Calculated properties

Compound & Symmetry & Case & experimental value & Method & Remark & Result \\
\hline
YbPdIn & P-62m, no. 189 & - & - & r2SCAN & - & net magnetization 0.0 μB/atom \\
CuCdGaS$_3$ & I-42d, no. 122 & - & - & GLLB-SC & - & calculated minimum direct gap minus fundamental gap from GLLB-SC 0.00 eV \\
Nb2MoO8 & P1 & - & - & HSE06 & - & calculated minimum vertical gap between the valence and conduction bands 3.98 eV; calculated band gap with SOC 3.47 eV; calculated density 4.427 g/cm³; ΔE vs. competing phases 10 meV/atom \\
Zr$_2$TlC & P6$_3$/mmc, no. 194 & - & - & r2SCAN & - & E$_{form}$ -0.8 eV/atom \\
CuAlTeSe & Cc, no. 9 & - & - & r2SCAN+rVV10, Reuss's bound at 300 K & - & r2SCAN Reuss-averaged bulk modulus at 300 K 63.5 GPa \\
Fe6Ga2B & Fm-3m & double counting: fixed, bands: pbesol, kelvin: 600 & - & PBEsol+DMFT at 600 K with a fixed double counting, paramagnetic & - & DMFT spectral gap in the paramagnetic state 0.0 eV; DFT+DMFT mass enhancement factor 3.31; electronic specific heat coefficient γ per formula unit from dynamical mean-field theory 235.7 mJ/(mol K²); maximum persistent local magnetic moment along one axis in the paramagnetic state (DMFT) 1.41 μ_B; largest DMFT instantaneous on-site magnetic moment (z component) 2.16 μ_B \\
MgIn$_2$SnN$_4$ & I-42m, no. 121 & - & - & the RPA on formation and cohesion (on r2SCAN's orbitals) & from fcc In and white Sn & RPA formation energy -0.252 eV/atom \\
HfMn & Fd-3m & - & - & r2SCAN & - & calculated density 11.06 g/cm³; ΔE vs. competing phases 12 meV/atom; E$_{coh}$ per atom 4.96 eV/atom; DOS(E$_F$) 0.71 per eV per atom \\
Er$_6$Cu$_{16}$Al$_7$ & Fm-3m, no. 225 & - & - & r2SCAN & 4f moments left out & net magnetization 0.0 μB/atom \\
PtVO$_4$ & I4$_1$md, no. 109 & - & - & G0W0@HSE06 & - & smallest direct QP gap between same-spin bands from one-shot GW on HSE06 2.12 eV; energy separation between spin-up and spin-down conduction band minima from one-shot GW on HSE06 0.00 eV; HSE06+G0W0 band gap 1.87 eV; valence band edge spin splitting (HSE06+G0W0) 0.00 eV \\
Ge$_5$Si$_{11}$ & P1, no. 1 & - & - & HSE06 & - & calculated band gap 1.1 eV \\
CuCdF$_4$ & I4/mcm, no. 140 & - & - & r2SCAN & - & calculated density 5.73 g/cm³; ΔE vs. competing phases -11 meV/atom; E$_{coh}$ per atom 3.59 eV/atom \\
Ruddlesden–Popper Sr$_3$V$_2$O$_7$ & I4/mmm, no. 139 & - & - & r2SCAN+U & the magnetic order is undecided & highest magnetic moment on any atom 0.75 μ_B; saturation magnetic polarisation J$_s$ 0.00 T \\
MgSO$_4$ & Pnma, no. 62 & - & MgSO4 (orthorhombic): density = 2.93 g/cm³ (observed density); MgSO4 (phase not stated): cohesive energy = 2708.1 kJ/mol (298.15 K, atomisation enthalpy at 298 K) & r2SCAN & - & calculated density 2.93 g/cm³; ΔE vs. competing phases 5 meV/atom; E$_{coh}$ per atom 4.79 eV/atom \\
SrB4O7 & Pmn21 & (010) surface & - & r2SCAN & - & specific surface energy 0.9 J/m2 \\
Cu$_5$O$_2$(AsO$_4$)$_2$ & P-1, no. 2 & - & - & HSE06 & - & calculated minimum vertical gap between the valence and conduction bands 3.40 eV; calculated density 5.16 g/cm³; ΔE vs. competing phases 3 meV/atom \\